DFT results

1. low-density amorphous structure of InGaZnO4 at 4.75 grams per cubic centimetre, O atom (bonded to 1 In, 1 Ga and 1 Zn; 3.20 Å from the defect) at interstitial H (charge -1; as H on metal; nearest metals Zn at 1.7 Å, In at 2.1 Å, Zn at 2.9 Å, In at 2.9 Å and Ga at 3.3 Å): r2SCAN meta-GGA (remark: such values missed their lab check; a learned potential made the glass; usually not the lowest form at this charge) ¹⁷O quadrupole coupling constant (C_Q) 4.84 MHz, electric-field-gradient (EFG) asymmetry η 0.62